DFT results

HSE06 predicts that MnTeO$_3$ in #62 has a calculated direct gap E$_g$^dir of 4.12 eV and a calculated band-gap energy (incl. SOC) of 3.95 eV.
r2SCAN predicts that the 193Ir Mössbauer spectrum of Ti$_8$IrAl$_2$ in #71 has an Ir isomer shift δ (vs. Ir metal) of 2.66 mm/s.